[r²SCAN] Cu (Fm-3m), free-standing 1.24 nm thick (111) film, 6 atomic layers: g(E_F), electronic density of states per atom at the Fermi level = 0.297 states/(eV atom)